Calculated properties

| Formula | System | Functional | sum of the net atomic Bader charges over the adsorbate [e] | ΔWF on adsorption [eV] |
|---|---|---|---|---|
| HfCp(NMe2)3 adsorbed on bare Ir(111) | coverage 0.98 per nm², intact | r²SCAN+rVV10 | 0.37 | -2.30 |